| Compound | Space group | experiment | Functional | Remark | Bulk modulus [GPa] |
|---|---|---|---|---|---|
| La2NiZn | Amm2 | - | SevenNet-l3i5 (machine-learned potential) | doubtful: it relaxed to a cell whose proportions differ from the given one's by over 8% | 52 |
| tetragonal BaZnGe<sub>3</sub> | I4mm | - | DFT-PBEsol | - | 60 |
| rhombohedral Ca<sub>2</sub>CN<sub>2</sub>O | R-3m | - | DFT-PBEsol | - | 91 |
| Br₆K₂RbSc | R3, no. 146 | - | DFT-PBEsol | - | 14 |
| cubic TiCoCuIn | F-43m | - | PET-OMat-S (machine-learned potential) | - | 132 |
| RuAuZn2 | Fm-3m | - | hybrid DFT (HSE06) | - | 170 |
| Lu4C2SbAs | P-6m2 | - | DFT-PBEsol | - | 101 |
| KLi2P | Pmmn | - | DFT-PBEsol | - | 24 |
| tetragonal CuGa<sub>3</sub>Sb<sub>2</sub>Te<sub>2</sub> | P-4m2 | - | PET-OMAD-S (machine-learned potential) | - | 51 |
| orthorhombic La<sub>2</sub>P | Pnnm | - | PET-OMat-S (machine-learned potential) | - | 42 |
| monoclinic BaSr<sub>3</sub>Bi<sub>2</sub>In<sub>2</sub>S<sub>10</sub> | Cm | - | DFT-PBEsol | - | 46 |
| tetragonal Sc<sub>6</sub>Cu<sub>4</sub>AlIn | I4/mmm | - | DFT-PBEsol | - | 90 |
| orthorhombic TiTaNbAl<sub>9</sub> | Fmm2 | - | DFT-PBEsol | - | 128 |
| trigonal CsCdTlCl<sub>6</sub> | P312 | - | rev-vdW-DF2 | - | 15 |
| orthorhombic CdHgZn<sub>4</sub>S<sub>2</sub>Te<sub>4</sub> | C222 | - | Stillinger-Weber (force field) | - | 64 |
| hexagonal Ca<sub>4</sub>Nb<sub>2</sub>O<sub>9</sub> | P6<sub>3</sub>/m | - | SevenNet-l3i5+D3(BJ) (machine-learned potential) | - | 103 |
| rhombohedral LaBiRuAlO<sub>6</sub> | R3 | - | MACE-MPA-0 (machine-learned potential) | - | 141 |
| rhombohedral NaAg<sub>2</sub>BiCl<sub>6</sub> | R3 | - | DFT-PBEsol | - | 31 |
| CoRuPd4Al6 | I4/mmm | - | hybrid DFT (HSE06) | - | 177 |
| hexagonal ZnSe | P6<sub>3</sub>/mmc | ZnSe (F-43m): bulk modulus = 62.5 GPa | DFT-PBEsol | - | 83 |
| MgCd3S2Se2 | R3m | - | MACE-MPA-0 (machine-learned potential) | - | 64 |
| tetragonal IrPt<sub>2</sub>Zn | P4/mmm | - | PET-MAD-S 1.6 (machine-learned potential) | - | 228 |
| KCuTe | P63/mmc | - | PET-OMAD-S (machine-learned potential) | - | 31 |
| orthorhombic LiCu<sub>3</sub> | Pmm2 | - | PET-MAD-S 1.6 (machine-learned potential) | - | 98 |
| orthorhombic HfSi<sub>2</sub>GeO<sub>8</sub> | Cmm2 | - | DFT-PBEsol | - | 248 |
| orthorhombic Y<sub>2</sub>Ti<sub>2</sub>SiGe | Imma | - | MACE-MPA-0 (machine-learned potential) | - | 84 |
| monoclinic La<sub>6</sub>P<sub>4</sub>TeSe | C2/m | - | DFT-PBEsol | doubtful: it relaxed to a cell whose proportions differ from the given one's by over 8% | 76 |
| trigonal Ba<sub>2</sub>SrTiSn<sub>2</sub>O<sub>9</sub> | P-3m1 | - | rigid-ion Morse (force field) | - | 157 |
| orthorhombic MgHgS<sub>2</sub> | Pmc2<sub>1</sub> | - | DFT-PBEsol | - | 58 |
| orthorhombic V<sub>3</sub>TiC<sub>4</sub> | Cmmm | - | MACE-MPA-0 (machine-learned potential) | - | 326 |
| monoclinic K<sub>2</sub>YInO<sub>4</sub> | P2/m | - | SevenNet-0 (machine-learned potential) | - | 83 |
| cubic RhAu<sub>3</sub> | Pm-3m | - | DFT (r2SCAN) | - | 176 |